Simulation summary

trigonal SrInAl2Sb (space group P3m1); PET-OMAD-S (machine-learned potential); elastic stiffness constant C11: 55.24 GPa; elastic stiffness constant C12: 35.26 GPa; elastic stiffness constant C13: 31.66 GPa; elastic stiffness constant C33: 55.34 GPa; elastic stiffness constant C44: -37.12 GPa
tetragonal Na3AsS4 (space group P-42_1c); PET-OMat-S+D3(BJ) (machine-learned potential); elastic stiffness constant C11: 48.04 GPa; elastic stiffness constant C12: 7.04 GPa; elastic stiffness constant C13: 9.49 GPa; elastic stiffness constant C33: 39.95 GPa; elastic stiffness constant C44: -14.70 GPa; ω_max(Γ) of the simulation cell: 412.0 cm-1